Calculated properties

Bi<sub>2</sub>AlS<sub>4</sub>I (space group C2/m) was studied in r2SCAN+rVV10, where its calculated direct band gap with SOC equals 1.21 eV.

RbBiZnF<sub>6</sub> (space group P-31c) was studied in r²SCAN, where its calculated direct band gap with SOC equals 4.55 eV.